formula  symmetry  case  method  total osmium spin population [electrons]  total silicon spin population [electrons]
diamond cubic silicon  Fd-3m  interstitial Os, q = 0, S = 1, ~Td  DD-PBE0 on HSE06 geometries  0.70  1.30